First-principles data

one HCl molecule + free-standing holey graphene (ten-atom vacancy of two fused rings, 8 rim atoms each decorated with a single H), at the transition state for passing through by r2SCAN+rVV10 => shortest distance from the molecule's Cl to the sheet's C 3.28 Å, Cl-H bond length in the molecule 1.283 Å, widening of the opening (mean in-plane move of the nearest atoms away from the guest) 0.08 Å, largest displacement of an atom of the sheet 1.20 Å, deformation energy of the sheet 0.23 eV, net spin moment 0.00 μB